Calculated properties

With DFT (PBEsol), we obtain for CaNi2Ge2 (I4/mmm) a phonon-limited resistivity at 300 K of 17.2 μΩ cm.
With r2SCAN meta-GGA, we obtain for monoclinic NiPdSi2 (P21/m) a phonon-limited resistivity at 300 K of 15.6 μΩ cm.
With r2SCAN meta-GGA, we obtain for YHfN2 (R-3m) a phonon-limited resistivity at 300 K of 12.4 μΩ cm.
Calculations on orthorhombic Ge5Y3 with r2SCAN meta-GGA yield a phonon-limited resistivity at 300 K of 123.1 μΩ cm.
With r2SCAN meta-GGA, we obtain for tetragonal NTiV (P4/nmm) a phonon-limited resistivity at 300 K of 16.0 μΩ cm.